Simulation summary

We ran r²SCAN on Mo-site Ti at the commensurate MoSi$_{2}$(110)/TaN(0001) heterointerface, with tetragonal MoSi$_{2}$ and Ta-terminated TaN of WC type (Mo replaced by a solute atom 3.4 Å from the interface, coverage one solute per 0.71 nm², 4 and 9 surface cells matched, relative rotation 0.1°, TaN strained 2.8% and 2.5%) (remark: not checked against measurements; an idealized interface, with no sites tried inside the TaN) and found that its E$_{seg}$ relative to a substitutional site in bulk MoSi$_{2}$ (negative if bound) is -0.30 eV.
When Mn substituting for Si at the (211) twin boundary in C11b MoSi$_{2}$ (one solute per 0.85 nm² of boundary area) is calculated with GGA-PBEsol (remark: not checked against measurements), the impurity segregation energy at the most favourable site with respect to a substitutional lattice site in bulk MoSi$_{2}$ (negative = exothermic) is -1.41 eV.
We ran GGA-PBEsol on Ta substituting for Si at the coincidence interface of tetragonal MoSi$_{2}$(110) with Ti-terminated TiN(111) (A = 0.71 nm² per solute, coincidence lattice of 4:9 surface meshes, azimuthal rotation 0.1°, TiN strained by 0.9% and 0.6%) (remark: not checked against measurements; an idealized interface, with no sites tried inside the TiN) and found that its impurity segregation energy at the most favourable site with respect to a substitutional lattice site in bulk MoSi$_{2}$ (negative = exothermic) is -1.17 eV.
We ran GGA-PBEsol on an Mo-site Al substitution at the coincidence interface joining tetragonal MoSi$_{2}$(110) to Si-terminated 3C-SiC(111) (A = 0.71 nm² per solute, coincidence lattice of 4:9 surface meshes, azimuthal rotation 0.1°, SiC strained by -2% and -2.3%) (remark: not checked against measurements; an idealized interface, with no sites tried inside the SiC) and found that its impurity segregation energy at the most favourable site with respect to a substitutional lattice site in bulk MoSi$_{2}$ (negative = exothermic) is -2.12 eV.